- BiTe2 (C2/m), S_{Te} (site 3 of 4), 1/24 substitution: PBEsol+D3 (remark: doubtful: it includes the strain energy of another functional's geometry) energy of substitution -0.3 eV
- 2H-TaS2, As_{Ta}, 1/8 substitution: r2SCAN+rVV10 energy of substitution 4.6 eV
- Heusler AlCo2Nb, Sc_{Nb}, 1/8 substitution: r²SCAN energy of substitution 0.0 eV
- pyrite-type GeN2, Sn_{Ge}, 1/8 substitution: SOGGA11 energy of substitution 1.1 eV
- TaTi3C (C2/m), Si_{C}, 1/6 substitution: r²SCAN energy of substitution 2.9 eV
- Zr3Ir2NiZnAl2 (Cm), Ta substituting for Zr (site 1 of 2), 1 in 9: LDA (remark: doubtful: it includes the strain energy of another functional's geometry) energy of substitution 0.9 eV
- GaAuLa6 (C2/m), Ge_{Ga}, 1/4 substitution: HSE energy of substitution -0.5 eV
- ScFeCo2C (P4/mmm), Ni substituting for Co, 1 in 12: r²SCAN (remark: doubtful) energy of substitution -0.2 eV
- Al3PtMg3Ge2 (P-62m), Sb_{Ge}, 1/6 substitution: LDA (remark: doubtful: it includes the strain energy of another functional's geometry) energy of substitution 0.3 eV
- GeSi5C5Sn (Pm), Bi_{Sn}, 1/4 substitution: r²SCAN energy of substitution 2.7 eV
- D022 Al3Ta, Li_{Al} (site 1 of 2), 1/27 substitution: r²SCAN energy of substitution 0.8 eV
- Ga5N4As (R3m), C_{N} (site 2 of 4), 1/16 substitution: N12 (remark: doubtful: it includes the strain energy of another functional's geometry) energy of substitution 1.0 eV
- CuSiO3 (Pmma), Mg_{Si}, 1/8 substitution: rVV10 (remark: not the ground state) energy of substitution 2.5 eV
- Cu3TeS3F (R3m), Se substituting for Te, 1 in 4: MS-B86bl (remark: doubtful: it includes the strain energy of another functional's geometry) energy of substitution 0.3 eV
- FeKFr2F6 (Fm-3m), Ag_{K}, 1/4 substitution: MS1 (remark: doubtful: it includes the strain energy of another functional's geometry) energy of substitution 4.1 eV
- Ca3LiSbO6 (R-3c), Ge_{Sb}, 1/4 substitution: TPSS (remark: doubtful: it includes the strain energy of another functional's geometry) energy of substitution 1.3 eV
- HgCd2MgTe4 (Amm2), Ga_{Cd}, 1/8 substitution: r²SCAN energy of substitution 1.2 eV
- Sb4Te3 (R-3m), Ca_{Sb} (6-fold site), 1/16 substitution: HSE energy of substitution -3.2 eV
- Sr2GeO4 (P21/c), P_{O} (site 1 of 4), 1/16 substitution: LDA (remark: doubtful: it includes the strain energy of another functional's geometry) energy of substitution 6.3 eV
- SnZnPSb (I212121), O_{P}, 1/8 substitution: MACE-MPA-0 (machine-learned potential) energy of substitution -1.5 eV
- InIr4Sr2Ge3 (C222), Cu_{Ge} (4-fold site), 1/9 substitution: HSE (remark: doubtful: it includes the strain energy of another functional's geometry) energy of substitution 0.7 eV
- fluorite-type In2Pt, Ru_{In}, 1/16 substitution: BLYP (remark: doubtful: it includes the strain energy of another functional's geometry) energy of substitution 1.6 eV
- Ag2NaCl3 (I4/mmm), Br_{Cl} (next to 5 Ag and 1 Na), 1/15 substitution: MS-PBEl energy of substitution 0.2 eV
- SrAg2GaGe (I4mm), Zn substituting for Ag, 1 in 10: GGA-PBEsol energy of substitution -0.1 eV